HSE gives a neutral Ar interstitial in Pb2GeBr6 (P-31m) (27-atom cell) a calculated widest band gap in the vicinity of the Fermi level of 2.971 eV and a calculated energy gap between occupied and unoccupied states of 2.971 eV.